| formula | symmetry | system | method | remark | result | lab value |
|---|---|---|---|---|---|---|
| TiAlC$_2$ | R-3m, No. 166 | - | LDA | - | density of states within about 0.2 eV of the Fermi level 0.455 states/eV per atom; mean Fermi velocity 4.641 10⁵ m/s | - |
| Cu3AsSe4 | I-42m | Mn substituting for Cu (site 1 of 2), 1 in 12 | PBEsol | - | density of states within about 0.4 eV of the Fermi level 0.415 states/eV per atom; spin polarisation near the Fermi level 4.51 %; net spin moment of the cell 3.269 μB; largest spin moment on one atom 3.426 μB | - |
| thortveitite-type In2Ge2O7 | C2/m | Sb substituting for Ge, 1 in 6 | PBE | doubtful: it includes the strain energy of another functional's geometry | substitution energy 1.54 eV | - |
| In$_4$GaP$_5$ | R3m, No. 160 | (11-20) face, slab thickness = 8.2 Å | PBE | doubtful: it includes the strain energy of another functional's geometry | surface energy 0.56 J/m2 | - |
| 4H-Ag | P6$_3$/mmc, No. 194 | (10-10) face, slab thickness = 5.1 Å | EAM (force field) | - | surface energy 0.65 J/m2 | Ag (Fm-3m): mean surface energy 1.14 J/m² (crystal-vapor) |
| GaAlAsSb | Pmm2, No. 25 | neutral Ga on the Al site ($\mathrm{Ga_{Al}}$), supercell size: 32 atoms | PBE | - | mean outward shift of the defect site's first shell of neighbours 0.004 Å; largest shift of a host atom 0.009 Å | - |
| TaSe$_2$ | P6$_3$/mmc, No. 194 | Cl incorporated on the Se sublattice ($\mathrm{Cl_{Se}}$), 1 out of 16 | optB88-vdW | - | density of states within about 0.4 eV of the Fermi level 0.566 states/eV per atom | - |
| Ti3Sn | Pm-3m | - | PBE | - | lattice constant a 4.167 Å; density 6.021 g/cm³; mean distance to the nearest neighbour 2.946 Å; shortest distance between two atoms 2.946 Å | Ti3Sn (P63/mmc): density 6 g/cm³ |
| W2MoSi6 | C222 | - | PBE | - | volume 13.6 Å³/atom | - |
| GeSi5N8 | Pm | neutral Si vacancy (site 2 of 5), 28-atom cell | PBE+D3(BJ) | - | net spin moment of the cell 4 μB; largest spin moment on one atom 0.799 μB | - |
| AgSbSeTe | P3m1 | (11-20) surface, 8.5 Å film | PBE | - | ionization potential 5.06 eV | - |
| Heusler Ru2TiSn | Fm-3m | (110) surface, 4.4 Å film | r2SCAN | - | mean distance to the nearest neighbour 2.499 Å; distance between the film's outermost nuclei 2.808 Å; shortest distance between two atoms 2.418 Å | - |
| Zn$_5$SeTe$_4$ | R3m, No. 160 | (11-20) face, slab thickness = 4.2 Å | r2SCAN | - | ionization potential 5.69 eV | - |
| TaNbP$_2$ | Cm, No. 8 | (010) face, slab thickness = 8.3 Å | PBE | - | surface energy 2.72 J/m2 | - |
| YbTe | Fm-3m, No. 225 | (001) face, slab thickness = 15.6 Å | LDA | doubtful: it includes the strain energy of another functional's geometry | surface energy 0.53 J/m2 | - |
| BaCuNiAs2 | I-4m2 | - | PBE | - | formation energy -0.57 eV/atom | - |